Simulation summary

When (111) cleavage through a layer of substitutional Y on Rh sites in Rh in Fm-3m, #225 (Γ_Y = 4.0 nm⁻² (1 per 4 primitive 2D cells), cell charge q = 0, cleaved between atomic planes spaced by 2.19 Å) is calculated with DFT (r2SCAN) (remark: not checked against measurements; r2SCAN probably overstates the clean faces' magnetism), the relaxed work of separation W_sep (both surfaces combined) is 3.67 J/m².

When (111) cleavage through a layer of interstitial H in Ir in Fm-3m, #225 (Γ_H = 7.82 nm⁻² (1 per 2 primitive 2D cells), cell charge q = 0, cleaved between atomic planes spaced by 2.22 Å) is calculated with RPBE on rescaled r2SCAN geometries (remark: not checked against measurements), the relaxed work of separation W_sep (both surfaces combined) is 2.36 J/m².